melt-quenched amorphous Ga0.13Ge0.11Te0.76 / HSE06 hybrid DFT (remark: a learned potential made the glass) / calculated electronic gap not counting tail states: 1.244 eV
melt-quenched amorphous Ge0.39Sb0.19Se0.067S0.353 / HSE06 hybrid DFT (remark: a learned potential made the glass) / calculated electronic gap not counting tail states: 1.599 eV
melt-quenched amorphous Ge0.06Si0.15As0.33Se0.46 / HSE06 hybrid DFT (remark: a learned potential made the glass) / calculated electronic gap not counting tail states: 2.214 eV
melt-quenched amorphous Ge0.34Te0.561Se0.099 / HSE06 hybrid DFT (remark: a learned potential made the glass) / calculated electronic gap not counting tail states: 1.318 eV
melt-quenched amorphous Sb0.19Te0.405Se0.405 / r2SCAN+D3 (remark: a learned potential made the glass) / calculated electronic gap not counting tail states: 0.902 eV
amorphous Ge32Se68 / HSE06 hybrid DFT (remark: a learned potential made the glass) / calculated electronic gap not counting tail states: 2.295 eV
melt-quenched amorphous Ge0.31Sb0.21Te0.216Se0.264 / r2SCAN+D3 (remark: a learned potential made the glass) / calculated electronic gap not counting tail states: 1.069 eV
melt-quenched amorphous Si0.16As0.23Sb0.12Te0.441Se0.049 / HSE06 hybrid DFT (remark: a learned potential made the glass) / calculated electronic gap not counting tail states: 1.616 eV
melt-quenched amorphous Ge0.18Si0.1Se0.511S0.209 / HSE06 hybrid DFT (remark: a learned potential made the glass) / calculated electronic gap not counting tail states: 2.617 eV
melt-quenched amorphous Ge0.13As0.33Te0.54 / r2SCAN+D3 (remark: a learned potential made the glass) / calculated electronic gap not counting tail states: 1.026 eV
melt-quenched amorphous Ga0.13As0.21Te0.66 / r2SCAN+D3 (remark: a learned potential made the glass) / calculated electronic gap not counting tail states: 0.968 eV
melt-quenched amorphous Ge0.19Sb0.22Se0.59 / HSE06 hybrid DFT (remark: a learned potential made the glass) / calculated electronic gap not counting tail states: 1.989 eV
melt-quenched amorphous Ge0.39Si0.08Te0.313Se0.217 / r2SCAN+D3 (remark: a learned potential made the glass) / calculated electronic gap not counting tail states: 1.230 eV
melt-quenched amorphous As0.45Te0.55 / HSE06 hybrid DFT (remark: a learned potential made the glass) / calculated electronic gap not counting tail states: 1.300 eV
melt-quenched amorphous Ga0.1Sb0.14Te0.593Se0.167 / r2SCAN+D3 (remark: a learned potential made the glass) / calculated electronic gap not counting tail states: 0.955 eV
melt-quenched amorphous As0.23Sb0.06Te0.71 / HSE06 hybrid DFT (remark: a learned potential made the glass) / calculated electronic gap not counting tail states: 1.228 eV
melt-quenched amorphous Ge0.23Si0.13Te0.422Se0.218 / r2SCAN+D3 (remark: a learned potential made the glass) / calculated electronic gap not counting tail states: 1.212 eV
amorphous Ge35Si8S57 / HSE06 hybrid DFT (remark: a learned potential made the glass) / calculated electronic gap not counting tail states: 2.599 eV
melt-quenched amorphous Si0.2Te0.184Se0.616 / HSE06 hybrid DFT (remark: a learned potential made the glass) / calculated electronic gap not counting tail states: 2.152 eV
melt-quenched amorphous Ge0.1As0.13Te0.239Se0.531 / HSE06 hybrid DFT (remark: a learned potential made the glass) / calculated electronic gap not counting tail states: 1.918 eV
melt-quenched amorphous Ge0.22Sb0.25Te0.207Se0.323 / HSE06 hybrid DFT (remark: a learned potential made the glass) / calculated electronic gap not counting tail states: 1.430 eV
melt-quenched amorphous Ge0.28Sb0.17S0.55 / HSE06 hybrid DFT (remark: a learned potential made the glass) / calculated electronic gap not counting tail states: 2.264 eV
melt-quenched amorphous Ge0.19Te0.113Se0.697 / HSE06 hybrid DFT (remark: a learned potential made the glass) / calculated electronic gap not counting tail states: 2.182 eV